Calculated properties

Zn_i in amorphous Zn₂SiO₄, defect charge 0, energetically preferred site of each cell, arithmetic mean over cells | HSE06 on r2SCAN geometries (remark: not checked against measurements; a learned potential made the glass; charge or spin leaves the guest in some cells) | solution energy referenced to the isolated Zn atom -0.44 eV
CoCp2 adsorbed on aminated monoclinic HfO2(001), with 3.8 bridging NH2 and 3.8 bridging OH per nm², associative (non-dissociative) adsorption at 0.95 nm⁻² | ωB97M-V//r2SCAN+rVV10 (remark: not checked against measurements; the surface is metastable, as it has a lower form) | adsorption energy E_ads (negative = exothermic) -0.74 eV
Si-terminated RhSi(011) (MnP structure type) with Rh in place of one Si atom in the top plane, indexed with b < a < c | BEEF-vdW on rescaled rev-vdW-DF2 geometries (remark: the same calculation in rev-vdW-DF2 missed its lab check on pure metals) | substitutional formation energy E_form (Rh supplied by solid rhodium, Si removed to solid silicon) 2.16 eV | E_seg (vs. equivalent site 4.2 Å deep, negative when this site is preferred) -1.00 eV
β-Si₃N₄(0001) with 6.0 NH₂/nm² and 6.0 NH/nm², band of the antisymmetric N-H stretch of weakly hydrogen-bonded NH2 bonded to Si (2 modes per cell) at the reacting site after the step Ru(dmbd)(CO)3 → Ru(dmbd)(CO)2* + CO (dmbd = 2,3-dimethylbutadiene), simulation cell of 1.5 nm² | GGA-PBEsol (remark: the product may have lower forms) | mean bond length ⟨r⟩ of the stretching bonds 1.021 Å
gaseous PH2(OSiMe3), name: (trimethylsiloxy)phosphine | G0W0@ωB97X-D3(BJ)//ωB97X-D3(BJ) | ionisation energy of occupied level 7, counted from the highest, degenerate levels grouped 13.8 eV | ionisation energy of occupied level 8, counted from the highest, degenerate levels grouped 14.2 eV | ionisation energy of occupied level 9, counted from the highest, degenerate levels grouped 14.5 eV | ionisation energy of occupied level 10, counted from the highest, degenerate levels grouped 14.7 eV | ionisation energy of occupied level 11, counted from the highest, degenerate levels grouped 14.9 eV | ionisation energy of occupied level 12, counted from the highest, degenerate levels grouped 15.0 eV
amorphous In-Ga-Zn oxide (In:Ga:Zn = 4:1:1), O atom (bonded to 1 In, 1 Ga and 1 Zn; to 2 In and 1 Ga without the defect; 2.21 Å from the defect) at an O vacancy holding one H (charge +1; as H on metal; the missing O was bonded to 2 In, 1 Ga and 1 Zn; nearest metals Ga at 1.6 Å, Zn at 2.1 Å, In at 2.4 Å, In at 2.5 Å and Ga at 3.2 Å) | r²SCAN (remark: such values missed their lab check; a learned potential made the glass) | electric quadrupole coupling constant C_Q of the O-17 nucleus -4.82 MHz | EFG tensor asymmetry 0.75
the reaction NH3* + O* → NH2* + OH* on Rh(100) | rev-vdW-DF2 (remark: the barrier may be too low, as DFT didn't follow the whole path) | N-H bond length in the transition state (breaking bond) 1.54 Å | length of the forming H-O bond in the transition state 1.07 Å | magnitude of the imaginary vibrational wavenumber at the saddle point, slab kept rigid 108 cm-1 | transition-state net Bader charge of the adsorbate -0.68 e | E_ZPE(TS) − E_ZPE(IS) -0.08 eV
volume diffusion of H in fcc Ir | RPBE (remark: the same calculation in r2SCAN missed its lab check) | Q = E_f + Em (E_f = 0 if no defect must form) 0.31 eV
a Ga vacancy near the interface of pseudomorphic Al0.5Ga0.5N on GaN(0001), 1.6 Å into the Al0.5Ga0.5N from interface 1, the Ga face, (0001), of GaN against Al0.5Ga0.5N, at a site bonded to 4 N | r²SCAN (remark: one site in one model; a metastable level in HSE06; the defect moves or rebonds away from this site; the same calculation in HSE06 missed its lab check) | (+3/+2) charge transition level above the VBM of GaN 0.32 eV
Al(CH₃)₂Cl* → Al(CH₃)₂* + Cl* on Al-terminated Al₃Ti(110) with 10.0 Cl nm⁻² preadsorbed, A = 1.4 nm² | r2SCAN+rVV10//rev-vdW-DF2 (remark: the same calculation in rev-vdW-DF2 missed its lab check on clean surfaces' barriers; the surface itself rearranges; the layer rearranges into a lower form than its reference; an adsorbed state may be short-lived; counts from the reactant's rearranged layer; may include a further rebuilding of the surface; the reactant is unbound in this method, so this means little) | activation barrier relative to the adsorbed reactant 0.10 eV
Pt2Si in I4/mmm, free-standing 1.43 nm thick (112) film, 7 atomic layers, 300 K, current along [1-10] | PBEsol + non-self-consistent spin-orbit coupling on rescaled r2SCAN geometries (remark: not checked against measurements) | Sharvin conductance per unit width with EF shifted by -0.2 eV 5.85 G₀/nm | Sharvin conductance per unit width with EF shifted by -0.1 eV 6.20 G₀/nm | Sharvin conductance per unit width with EF shifted by +0.1 eV 6.29 G₀/nm | Sharvin conductance per unit width with EF shifted by +0.2 eV 5.70 G₀/nm
bixbyite indium(III) oxide in Ia3̄, Os(In) center, charge +1, spin 1, on the In site with 6 O at a mean 2.18 Å, about Ci symmetry, nucleus: In with 6 O at 2.11 to 2.22 Å, 3.83 Å from the atom with the most spin, mean of 2 alike | r2SCAN on HSE06 geometries (remark: rough, as it's sensitive to the k-mesh; the isotropic part lacks core polarization) | isotropic hyperfine coupling constant a_iso for ¹¹⁵In 31.5 MHz | axial component of the ¹¹⁵In hyperfine tensor, (A∥ − a_iso)/2 1.38 MHz